Formula, Space group, Method, Net magnetic moment [μB per atom]
C36 TaZn2, "P63/mmc, #194", r2SCAN meta-GGA, 0.0